| compound | symmetry | method | result |
|---|---|---|---|
| CaBa₄Se₅ | R3̄m | HSE06 | average volume per atom 34.3 Å^3/atom |
| AlSiS | R-3m | r2SCAN+D3(BJ) | average volume per atom 21.2 Å^3/atom |
| Zr3S3Se2Te | P3m1 | rVV10 | formation energy from the elements -1.42 eV per atom |
| Li₂KAs | R3m | MS0 | electron effective mass m* 0.25 m_0 |